First-principles data

a-Al2O3 slab with 7.2 surface OH per nm², reaction O-H* + MoCl5 → O-MoCl4* + HCl at a full inhibitor layer of aniline (bound by aniline + OH* → C6H6N* + H2O; 4.5 per nm²), less one molecule per cell,, 1.11 nm² cell, gas at 10 Pa by transition-state theory on rev-vdW-DF2//r2SCAN+rVV10 (remark: not checked against measurements; a surface atom is drawn up, over an unknown barrier; an unconfirmed saddle; one patch of a glass that a learned potential made; the slab has a lower form; with estimated vibrations) => log10 of the rate constant from the adsorbed state in s⁻¹ at 400 °C -4.1
amorphous SiO2 with 4.1 OH per nm², reaction [C11H19O2]* + MoCl5 → Cl* + [C11H19O2]MoCl4 at a full inhibitor layer of 2,2,6,6-tetramethyl-3,5-heptanedione (enol) (bound by Hthd + OH* → C11H19O2* + H2O; 1.4 per nm²), 1.45 nm² cell, gas at 10 Pa by transition-state theory on rev-vdW-DF2//r2SCAN+rVV10 (remark: not checked against measurements; from a constrained structure, not a true saddle; one patch of a glass that a learned potential made; the reference layer relaxed to a lower form; the slab has a lower form; with estimated vibrations) => log10 of the rate constant from the adsorbed state in s⁻¹ at 400 °C -17.2
β-Si3N4(0001) with mixed OH/NH termination (6.0 and 6.0 groups per nm², respectively), reaction N-H* + Hf(NMe2)4 → N-Hf(NMe2)3* + HNMe2 (Hf(NMe2)4 = tetrakis(dimethylamido)hafnium) at a full inhibitor layer of (dimethylamino)trimethylsilane (bound by SiMe3(NMe2) + H* → SiC3H9* + C2H7N; 2.0 per nm²), less one molecule per cell,, 1.50 nm² cell, gas at 10 Pa by transition-state theory on HSE06-D3(BJ)//r2SCAN+rVV10 (remark: not checked against measurements; an unconfirmed saddle; other bonds change too; the slab has a lower form; with estimated vibrations) => log10 of the rate constant from the adsorbed state in s⁻¹ at 250 °C -0.7
clean ruthenium (0001) surface, reaction Hf(NEtMe)4 → Hf(NEtMe)3* + NEtMe* (Hf(NEtMe)4 = tetrakis(ethylmethylamido)hafnium) at a full inhibitor layer of 3-hexyne (bound by hexyne → C6H9* + ½ H2; 3.2 per nm²), 1.57 nm² cell, gas at 10 Pa by transition-state theory on optB88-vdW//r2SCAN+rVV10 (remark: not checked against measurements; from a constrained structure, not a true saddle; the inhibitors move aside, over an unknown barrier; with estimated vibrations) => log10 of the rate constant from the adsorbed state in s⁻¹ at 250 °C -34.5